[r²SCAN+rVV10] bilayer of GaSe-type Ga2SSe (S-Ga-Ga-Se from the bottom) on H-MoTe2 with its upper layer shifted 5/6 of the cell's long diagonal from AbA AbbA stacking, sites lettered from the bottom, anions in capitals, strained to a common lattice, AbA BccB is at 1/3 (remark: not checked against measurements): energy relative to AbA BccB stacking = 49.11 meV per unit cell, interlayer distance between facing atomic planes = 3.776 Å, Δφ (electrostatic potential in vacuum, above minus below) = 249.6 mV